- Cu2MgIn2S5 [Cm]: r2SCAN lattice thermal conductivity along a at 300 K by the Boltzmann equation in r2SCAN 5.11 W/(m K), lattice thermal conductivity along b at 300 K by the Boltzmann equation in r2SCAN 6.24 W/(m K), lattice thermal conductivity along c at 300 K by the Boltzmann equation in r2SCAN 5.23 W/(m K), free path beyond which half of the heat is carried at 300 K by the Boltzmann equation in r2SCAN 145.7 nm, mean lattice thermal conductivity with one isotope of each element at 300 K by the Boltzmann equation in r2SCAN 5.55 W/(m K), share of the heat-carrying phonons' scattering that is by four-phonon collisions at 300 K by the Boltzmann equation in r2SCAN 17.4 %
- monoclinic CuGaTeS [Cc]: r2SCAN lattice thermal conductivity along a at 300 K by the Boltzmann equation in r2SCAN 8.01 W/(m K), lattice thermal conductivity along b at 300 K by the Boltzmann equation in r2SCAN 7.06 W/(m K), lattice thermal conductivity along c at 300 K by the Boltzmann equation in r2SCAN 8.65 W/(m K), free path beyond which half of the heat is carried at 300 K by the Boltzmann equation in r2SCAN 149.5 nm, mean lattice thermal conductivity with one isotope of each element at 300 K by the Boltzmann equation in r2SCAN 8.12 W/(m K), share of the heat-carrying phonons' scattering that is by four-phonon collisions at 300 K by the Boltzmann equation in r2SCAN 11.7 %
- Ga2Te5 [I4/m]: r²SCAN+rVV10 lattice thermal conductivity along a at 300 K by the Boltzmann equation in r2SCAN 2.54 W/(m K), lattice thermal conductivity along b at 300 K by the Boltzmann equation in r2SCAN 2.54 W/(m K), lattice thermal conductivity along c at 300 K by the Boltzmann equation in r2SCAN 4.28 W/(m K), free path beyond which half of the heat is carried at 300 K by the Boltzmann equation in r2SCAN 55.5 nm, mean lattice thermal conductivity with one isotope of each element at 300 K by the Boltzmann equation in r2SCAN 3.18 W/(m K), share of the heat-carrying phonons' scattering that is by four-phonon collisions at 300 K by the Boltzmann equation in r2SCAN 7.3 %
- chalcopyrite silver aluminium selenide [I-42d]: r2SCAN lattice thermal conductivity along a at 300 K by the Boltzmann equation in r2SCAN 0.90 W/(m K), lattice thermal conductivity along b at 300 K by the Boltzmann equation in r2SCAN 0.90 W/(m K), lattice thermal conductivity along c at 300 K by the Boltzmann equation in r2SCAN 0.72 W/(m K), free path beyond which half of the heat is carried at 300 K by the Boltzmann equation in r2SCAN 9.0 nm, mean lattice thermal conductivity with one isotope of each element at 300 K by the Boltzmann equation in r2SCAN 0.84 W/(m K), share of the heat-carrying phonons' scattering that is by four-phonon collisions at 300 K by the Boltzmann equation in r2SCAN 36.0 %
- rhombohedral ordered Cd0.5Zn0.5Se0.5S0.5 [R3m]: r2SCAN lattice thermal conductivity along a at 300 K by the Boltzmann equation in r2SCAN 5.44 W/(m K), lattice thermal conductivity along b at 300 K by the Boltzmann equation in r2SCAN 5.44 W/(m K), lattice thermal conductivity along c at 300 K by the Boltzmann equation in r2SCAN 5.88 W/(m K), free path beyond which half of the heat is carried at 300 K by the Boltzmann equation in r2SCAN 118.4 nm, mean lattice thermal conductivity with one isotope of each element at 300 K by the Boltzmann equation in r2SCAN 5.68 W/(m K), share of the heat-carrying phonons' scattering that is by four-phonon collisions at 300 K by the Boltzmann equation in r2SCAN 22.3 %
- tetragonal gallium aluminum antimonide (Ga2AlSb3) [I-4m2]: r²SCAN+rVV10 lattice thermal conductivity along a at 300 K by the Boltzmann equation in r2SCAN 39.97 W/(m K), lattice thermal conductivity along b at 300 K by the Boltzmann equation in r2SCAN 39.97 W/(m K), lattice thermal conductivity along c at 300 K by the Boltzmann equation in r2SCAN 28.78 W/(m K), free path beyond which half of the heat is carried at 300 K by the Boltzmann equation in r2SCAN 1008.5 nm, mean lattice thermal conductivity with one isotope of each element at 300 K by the Boltzmann equation in r2SCAN 36.99 W/(m K), share of the heat-carrying phonons' scattering that is by four-phonon collisions in r2SCAN with dispersion forces at 300 K 22.8 %
- trigonal barium calcium phosphide (BaCa2P2) [P-3m1]: r²SCAN+rVV10 lattice thermal conductivity along a at 300 K by the Boltzmann equation in r2SCAN 4.55 W/(m K), lattice thermal conductivity along b at 300 K by the Boltzmann equation in r2SCAN 4.55 W/(m K), lattice thermal conductivity along c at 300 K by the Boltzmann equation in r2SCAN 3.55 W/(m K), free path beyond which half of the heat is carried at 300 K by the Boltzmann equation in r2SCAN 46.0 nm, mean lattice thermal conductivity with one isotope of each element at 300 K by the Boltzmann equation in r2SCAN 4.24 W/(m K), share of the heat-carrying phonons' scattering that is by four-phonon collisions at 300 K by the Boltzmann equation in r2SCAN 6.6 %
- rhombohedral HgGa4As4S [R3m]: r²SCAN+rVV10 lattice thermal conductivity along a at 300 K by the Boltzmann equation in r2SCAN 7.88 W/(m K), lattice thermal conductivity along b at 300 K by the Boltzmann equation in r2SCAN 7.88 W/(m K), lattice thermal conductivity along c at 300 K by the Boltzmann equation in r2SCAN 1.88 W/(m K), free path beyond which half of the heat is carried at 300 K by the Boltzmann equation in r2SCAN 25.6 nm, mean lattice thermal conductivity with one isotope of each element at 300 K by the Boltzmann equation in r2SCAN 5.96 W/(m K), share of the heat-carrying phonons' scattering that is by four-phonon collisions at 300 K by the Boltzmann equation in r2SCAN 20.1 %
- monoclinic barium phosphide (Ba3P14) [P2_1/c]: r2SCAN lattice thermal conductivity along a at 300 K by the Boltzmann equation in r2SCAN 0.84 W/(m K), lattice thermal conductivity along b at 300 K by the Boltzmann equation in r2SCAN 0.60 W/(m K), lattice thermal conductivity along c at 300 K by the Boltzmann equation in r2SCAN 0.70 W/(m K), free path beyond which half of the heat is carried at 300 K by the Boltzmann equation in r2SCAN 14.6 nm, mean lattice thermal conductivity with one isotope of each element at 300 K by the Boltzmann equation in r2SCAN 0.71 W/(m K), share of the heat-carrying phonons' scattering that is by four-phonon collisions at 300 K by the Boltzmann equation in r2SCAN 10.1 %
- tetragonal ordered HgSn0.5Si0.5As2 [I-4]: r2SCAN (remark: without scattering by electrons) lattice thermal conductivity along a at 300 K by the Boltzmann equation in r2SCAN 0.89 W/(m K), lattice thermal conductivity along b at 300 K by the Boltzmann equation in r2SCAN 0.89 W/(m K), lattice thermal conductivity along c at 300 K by the Boltzmann equation in r2SCAN 0.83 W/(m K), mean lattice thermal conductivity with one isotope of each element at 300 K by the Boltzmann equation in r2SCAN 0.88 W/(m K), lattice thermal conductivity in its best direction at 300 K by the Boltzmann equation in r2SCAN 0.89 W/(m K)
- rhombohedral ordered CdTe0.25Se0.75 [R3m]: r²SCAN+rVV10 lattice thermal conductivity along a at 300 K by the Boltzmann equation in r2SCAN 3.57 W/(m K), lattice thermal conductivity along b at 300 K by the Boltzmann equation in r2SCAN 3.57 W/(m K), lattice thermal conductivity along c at 300 K by the Boltzmann equation in r2SCAN 3.26 W/(m K), free path beyond which half of the heat is carried at 300 K by the Boltzmann equation in r2SCAN 78.6 nm, mean lattice thermal conductivity with one isotope of each element at 300 K by the Boltzmann equation in r2SCAN 3.52 W/(m K), share of the heat-carrying phonons' scattering that is by four-phonon collisions at 300 K by the Boltzmann equation in r2SCAN 33.0 %
- tetragonal ordered Mg0.875Cd0.0625Zn0.0625O [P4/mmm]: r2SCAN lattice thermal conductivity along a at 300 K by the Boltzmann equation in r2SCAN 15.60 W/(m K), lattice thermal conductivity along b at 300 K by the Boltzmann equation in r2SCAN 15.60 W/(m K), lattice thermal conductivity along c at 300 K by the Boltzmann equation in r2SCAN 15.94 W/(m K), free path beyond which half of the heat is carried at 300 K by the Boltzmann equation in r2SCAN 163.5 nm, mean lattice thermal conductivity with one isotope of each element at 300 K by the Boltzmann equation in r2SCAN 16.21 W/(m K), share of the heat-carrying phonons' scattering that is by four-phonon collisions at 300 K by the Boltzmann equation in r2SCAN 4.5 %
- monoclinic copper magnesium indium telluride (CuMgInTe3) [Cm]: r2SCAN lattice thermal conductivity along a at 300 K by the Boltzmann equation in r2SCAN 5.59 W/(m K), lattice thermal conductivity along b at 300 K by the Boltzmann equation in r2SCAN 7.35 W/(m K), lattice thermal conductivity along c at 300 K by the Boltzmann equation in r2SCAN 5.38 W/(m K), free path beyond which half of the heat is carried at 300 K by the Boltzmann equation in r2SCAN 111.1 nm, mean lattice thermal conductivity with one isotope of each element at 300 K by the Boltzmann equation in r2SCAN 6.27 W/(m K), share of the heat-carrying phonons' scattering that is by four-phonon collisions at 300 K by the Boltzmann equation in r2SCAN 18.2 %
- LaZnPO [P4/nmm]: r²SCAN+rVV10 lattice thermal conductivity along a at 300 K by the Boltzmann equation in r2SCAN 11.01 W/(m K), lattice thermal conductivity along b at 300 K by the Boltzmann equation in r2SCAN 11.01 W/(m K), lattice thermal conductivity along c at 300 K by the Boltzmann equation in r2SCAN 4.33 W/(m K), free path beyond which half of the heat is carried at 300 K by the Boltzmann equation in r2SCAN 33.8 nm, mean lattice thermal conductivity with one isotope of each element at 300 K by the Boltzmann equation in r2SCAN 8.92 W/(m K), share of the heat-carrying phonons' scattering that is by four-phonon collisions at 300 K by the Boltzmann equation in r2SCAN 6.6 %
- BaLa2ZnS5 [I4/mcm]: r2SCAN lattice thermal conductivity along a at 300 K by the Boltzmann equation in r2SCAN 1.38 W/(m K), lattice thermal conductivity along b at 300 K by the Boltzmann equation in r2SCAN 1.38 W/(m K), lattice thermal conductivity along c at 300 K by the Boltzmann equation in r2SCAN 1.40 W/(m K), free path beyond which half of the heat is carried at 300 K by the Boltzmann equation in r2SCAN 17.4 nm, mean lattice thermal conductivity with one isotope of each element at 300 K by the Boltzmann equation in r2SCAN 1.39 W/(m K), share of the heat-carrying phonons' scattering that is by four-phonon collisions at 300 K by the Boltzmann equation in r2SCAN 8.8 %
- monoclinic ordered Sc0.25Al0.75N [Cm]: r2SCAN lattice thermal conductivity along a at 300 K by the Boltzmann equation in r2SCAN 77.32 W/(m K), lattice thermal conductivity along b at 300 K by the Boltzmann equation in r2SCAN 108.72 W/(m K), lattice thermal conductivity along c at 300 K by the Boltzmann equation in r2SCAN 74.76 W/(m K), free path beyond which half of the heat is carried at 300 K by the Boltzmann equation in r2SCAN 133.1 nm, mean lattice thermal conductivity with one isotope of each element at 300 K by the Boltzmann equation in r2SCAN 86.33 W/(m K), share of the heat-carrying phonons' scattering that is by four-phonon collisions at 300 K by the Boltzmann equation in r2SCAN 2.0 %